Computed values

r2SCAN gives the Fe$_{\mathrm{Mn}}$ defect in Cl1 H1 Mn1 O1 in Cmc2$_{1}$ (1 in 8) a total spin moment per cell of 1 Bohr magnetons and a maximum site-projected spin moment of 4.380 Bohr magnetons.
PBEsol predicts that Cu1 Ni2 Ti1 in Pmmn has a formation energy from the elements of -0.36 eV/atom.